First-principles data

Within revTPSS, a sheet of BiInSe2Te is found to have a work function of 5.84 eV. GaAlAsSb (Pmm2) (in the GaAlPSb lattice) was studied in TPSS, where its calculated smallest direct gap equals 0.542 eV. Mn2Fe3Ni7 intermetallic (Fmmm) ((001)-plane biaxial strain: +1%) was studied in GGA-PBEsol, where its lattice constant a equals 5.013 Å, its lattice constant b equals 7.069 Å, its lattice constant c equals 14.90 Å, its density equals 8.656 g/cm³, its mean distance to the nearest neighbour equals 2.464 Å and its shortest distance from Mn to its first shell of neighbours equals 2.488 Å. Within r²SCAN, hexagonal trisodium bismuthide (P63/mmc) is found to have a density of 3.775 g/cm³, a mean distance to the nearest neighbour of 3.167 Å, a lattice constant a of 5.416 Å and a mean distance from the Bi site to its 11 nearest neighbours of 3.353 Å. Measurements on Na3Bi (P63/mmc) find a density of 3.7 g/cm³ and a = 5.45, c = 9.66 Å (Na3As type). Within GGA-PBE, HfSi3C4 (P3m1) is found to have a mean electron effective mass of 0.43 m_e. iron cobalt oxide (FeCoO2) (P4/mmm) ((001)-plane biaxial strain: -1.5%) was studied in GGA-PBEsol (remark: not the ground state), where its lattice constant a equals 2.945 Å, its lattice constant c equals 4.261 Å, its density equals 6.597 g/cm³, its mean distance to the nearest neighbour equals 2.082 Å, its shortest distance from Fe to its first shell of neighbours equals 2.082 Å and its longest distance from Fe to its first shell of neighbours equals 2.130 Å. ordered Hf0.5Zr0.5N (P-6m2) was studied in GGA-PBE, where its lattice constant a equals 3.171 Å, its lattice constant c equals 5.469 Å, its density equals 10.38 g/cm³, its mean distance to the nearest neighbour equals 2.278 Å, its shortest distance from Zr to its first shell of neighbours equals 2.299 Å and its longest distance from Zr to its first shell of neighbours equals 2.299 Å. Within WC, chromium iron arsenide (CrFeAs2) (Pmc21) (remark: doubtful) is found to have a density of states within about 0.2 eV of the Fermi level of 0.561 states/eV per atom and a spin polarisation near the Fermi level of -36.85 %. zirconium tungsten carbide (ZrW3C4) (R-3m) was studied in GGA-PBEsol, where its lowest optical phonon at the zone centre (negative if imaginary) equals -46.11 cm⁻¹. Within Stillinger-Weber (force field), a sheet of ordered WS1.5Se0.5 (biaxial in-plane strain ε = +4%) is found to have an energy relative to the unstrained cell of 40.68 meV/atom and a mean in-plane stress, positive in tension of 5.133 N/m. Nb2W2As3P5 (Cm) was studied in GGA-PBEsol (remark: doubtful: the average over energy may be far from the value at the Fermi level itself, and can even change the other way), where its density of states within about 0.4 eV of the Fermi level equals 0.287 states/eV per atom. Sn2CGe (P-4m2) was studied in GGA-PBE, where its elastic constant C13 equals 45.12 GPa, its elastic constant C33 equals 105.1 GPa and its elastic constant C44 equals 49.03 GPa. scandium gallium aluminum nitride (Sc2GaAlN4) (P3m1) ((0001)-plane biaxial strain: -0.8%) was studied in GGA-PBEsol, where its lattice constant a equals 3.290 Å, its lattice constant c equals 21.21 Å, its density equals 4.052 g/cm³, its mean distance to the nearest neighbour equals 1.969 Å, its shortest distance from N to its first shell of neighbours equals 1.873 Å and its longest distance from N to its first shell of neighbours equals 2.131 Å. Within DFT-LDA, PdRu2Si3 (P4mm) is found to have a density of 8.272 g/cm³, a mean distance to the nearest neighbour of 2.411 Å, a lattice constant a of 3.145 Å, a lattice constant c of 15.94 Å and a mean distance from the Ru site to its 10 nearest neighbours of 2.678 Å. Within rev-vdW-DF2, hexagonal boron nitride (+1.5% biaxial (0001) strain at constant perpendicular cell length) is found to have a mean distance to the nearest neighbour of 1.471 Å, a shortest distance from N to its first shell of neighbours of 1.471 Å and a longest distance from N to its first shell of neighbours of 1.471 Å. gold lead hafnium oxide (Au2PbHfO4) (P-3m1) (in the Ag2PbHfO4 lattice) was studied in RPBE, where its calculated band gap equals 0.00 eV. platinum nickel silicide (PtNiSi) (F-43m) was studied in DFT-LDA, where its density of states at the Fermi level equals 0.565 states/eV per atom and its mean Fermi velocity equals 7.096 10⁵ m/s. Within PBE+D3(BJ), ordered GaSe0.75S0.25 (P3m1) ((0001)-plane biaxial strain: +2%) is found to have a lattice constant a of 3.813 Å, a lattice constant c of 15.52 Å, a density of 4.656 g/cm³, a mean distance to the nearest neighbour of 2.458 Å, a shortest distance from S to its first shell of neighbours of 2.416 Å and a longest distance from S to its first shell of neighbours of 2.416 Å. Within DFT-LDA, a sheet of niobium tungsten sulfide (NbWS4) (uniaxially strained in-plane by -2%, normal to a shortest lattice vector) is found to have a work function of 6.17 eV. iridium palladium nickel germanide (IrPdNi2Ge4) (Pm) was studied in SevenNet-0 (machine-learned potential), where its shear modulus (Hill average) equals 26.07 GPa, its Young's modulus (Hill average) equals 73.55 GPa, its Poisson's ratio (Hill average) equals 0.410, its longitudinal speed of sound in a polycrystal equals 4.187 km/s, its transverse speed of sound in a polycrystal equals 1.631 km/s and its elastic Debye temperature equals 223.4 K. Within HSE, a sheet of molybdenum(IV) sulfide (MoS2) is found to have a calculated band gap of 2.31 eV. A sheet of Sc4O3Se3 was studied in GGA-PBE, where its electron affinity equals 4.66 eV. Within GGA-PBEsol, Ni4AgCuSn2 intermetallic (R-3m) (uniaxial strain ∥ [0001]: +1.5%) is found to have a lattice constant a of 4.214 Å, a lattice constant c of 21.16 Å, a density of 9.851 g/cm³, a mean distance to the nearest neighbour of 2.552 Å, a shortest distance from Sn to its first shell of neighbours of 2.550 Å and a longest distance from Sn to its first shell of neighbours of 3.011 Å. Within PBE+U, silver chromium rhenium oxide (AgCr2ReO8) (I-4) is found to have a volume of 12.5 Å³/atom.